Calculated properties

1. ordered Hf0.5Zr0.5O2 (space group Pc), nitrogen at the oxygen position, O position, neighbour shell 2 Hf + 1 Zr averaging 2.11 Å, spin moment 1 μB at q = +2, 0 μB at q = +1, metastable at q = +2: r²SCAN + one-dimensional multiphonon theory with HSE06 coupling (remark: the host also self-traps holes; other routes probably dominate; such values missed their lab check badly, and real capture can be far faster) hole-capture cross section of the +1 charge state at 300 K, direct multiphonon process 1.1e-18 cm²